DFT results

compound	case	functional	remark	thermochemical threshold at 0 K [eV]
dissociative electron ionisation of isolated AsCl₂(SH) (products: AsCl₂, SH⁺, 2 e⁻)	-	ωB97M-V//ωB97X-D3(BJ)	not checked against measurements	12.85
electron-induced loss of a singly charged fluorine cation from gas-phase NbFCl leaving neutral NbCl and 2 free electrons	-	r2SCAN-D4//ωB97X-D3(BJ)	not checked against measurements	23.94
gas-phase dissociative electron attachment e⁻ + GeH2(SMe2) → GeH(SMe2) + H⁻	-	r2SCAN-D4//ωB97X-D3(BJ)	not checked against measurements	2.20
gas-phase dissociative ionization e⁻ + MoMeCl5 → MoCl5⁺ + CH3 + 2 e⁻	-	PBE0-D3(BJ)//ωB97X-D3(BJ)	not checked against measurements	9.57
the gas-phase dissociative ionization e⁻ + RuO2Cl2 → RuOCl2⁺ + O + 2 e⁻	-	ωB97M-V//ωB97X-D3(BJ)	not checked against measurements	13.37
electron-impact fragmentation of PH₂(SiH₃) gas into a rearranged PH(SiH₃)⁺ cation and the atomic anion H⁻	-	B2GP-PLYP-D3(BJ)//ωB97X-D3(BJ)	not checked against measurements	10.52
Ag⁺ + O⁻ ion-pair channel in gas-phase electron–AgO collisions	-	CCSD(T)//ωB97X-D3(BJ)	not checked against measurements	8.09
dissociative electron capture by gaseous SO(OH)₂ to give S(OH)₂⁻ and atomic oxygen	parent molecule: sulfurous acid	B2GP-PLYP-D3(BJ)//ωB97X-D3(BJ)	not checked against measurements	4.75
the gas-phase dissociative electron attachment e⁻ + AlMeI → AlI⁻ + CH3	-	CCSD(T)//ωB97X-D3(BJ)	not checked against measurements	0.99
dissociative ionisation of gas-phase C₂Cl₄ by electron impact, giving CCl₂⁺, neutral CCl₂ and 2 outgoing electrons	parent molecule: tetrachloroethylene	PBE0-D3(BJ)//ωB97X-D3(BJ)	-	14.07
dissociative ionization of gas-phase SOCl by electron impact to give SO⁺ + Cl + 2e⁻	-	B2GP-PLYP-D3(BJ)//ωB97X-D3(BJ)	not checked against measurements	12.53
gas-phase dissociative electron attachment e⁻ + NMe → N + CH3⁻	-	B2GP-PLYP-D3(BJ)//ωB97X-D3(BJ)	not checked against measurements	3.11
the gas-phase dissociative electron attachment e⁻ + GeMe3(OMe) → GeMe2(OMe) + CH3⁻	-	B2GP-PLYP-D3(BJ)//ωB97X-D3(BJ)	not checked against measurements	3.42
gas-phase dissociative ionization e⁻ + MnMe2 → MnMe⁺ + CH3 + 2 e⁻	-	B2GP-PLYP-D3(BJ)//ωB97X-D3(BJ)	not checked against measurements	9.28
gas-phase DEA reaction e⁻ + AsS → As⁻ + S	-	CCSD(T)//ωB97X-D3(BJ)	not checked against measurements	3.11
the gas-phase dissociative ionization e⁻ + BH2 → BH + H⁺ + 2 e⁻	-	ωB97M-V//ωB97X-D3(BJ)	not checked against measurements	16.91
the gas-phase dissociative ionization e⁻ + Ru(N2) → Ru + N2⁺ + 2 e⁻	-	r2SCAN-D4//ωB97X-D3(BJ)	not checked against measurements; an atom's spin-orbit lowering may be too small	16.52
the gas-phase dissociative electron attachment e⁻ + MoO(OH)2 → Mo(OH)2⁻ + O	-	CCSD(T)//ωB97X-D3(BJ)	not checked against measurements; some of this molecule's thresholds have a large triples correction; a ground state's spin is unsure	5.94
electron-induced loss of a singly charged sulfur cation from gas-phase CoS₂ leaving neutral CoS and 2 free electrons	-	PBE0-D3(BJ)//ωB97X-D3(BJ)	not checked against measurements; a ground state's spin is unsure	13.11
gas-phase dissociative electron attachment e⁻ + SbPhCl2 → SbPhCl + Cl⁻	-	ωB97M-V//ωB97X-D3(BJ)	not checked against measurements	-0.22
the gas-phase dissociative electron attachment e⁻ + Zn(NHMe)2 → Zn(NHMe) + NHMe⁻	-	CCSD(T)//ωB97X-D3(BJ)	not checked against measurements	3.03
gas-phase ion-pair formation e⁻ + Ni(MeCp)(OH) → Ni(MeCp)⁺ + OH⁻ + e⁻	-	r2SCAN-D4//ωB97X-D3(BJ)	not checked against measurements; a ground state's spin is unsure	9.17
gas-phase dissociative electron attachment e⁻ + tBuI → CH3CICH3 + CH3⁻	parent molecule: tert-butyl iodide	PBE0-D3(BJ)//ωB97X-D3(BJ)	not checked against measurements	3.61
the gas-phase dissociative electron attachment e⁻ + CrOBr2 → CrBr2 + O⁻	-	PBE0-D3(BJ)//ωB97X-D3(BJ)	not checked against measurements	3.05